Compound	Space group	Case	Functional	E_vac − E_VBM [eV]
MgSc2S4	Fd-3m	(111) surface, ending in half a plane of Sc over Mg, from the bulk band edges	r2SCAN meta-GGA	5.54
(1 0 1)-oriented LaMnSbO surface	P4/nmm	top layer La, then MnO, from the bulk band edges	r2SCAN meta-GGA	2.93
(1 1 1)-oriented antifluorite potassium hexachloroplatinate surface	-	top layer KCl3, then Pt, from the bulk band edges	HSE06 hybrid DFT	7.71
Lu6Ge4O17	P2/c	(10-2) surface, ending in O over half a plane of O and Lu, from the bulk band edges	HSE06 hybrid DFT	7.81